Calculated properties

- isolated In atom adsorbed at the B-type ledge of Hf(0001) (triangular microfacet geometry): r2SCAN+rVV10 (remark: this method missed its lab check on metal adatoms; the slab's magnetism may be an artefact) E_ads at the step foot (vs. free atom, negative = bound) -3.910 eV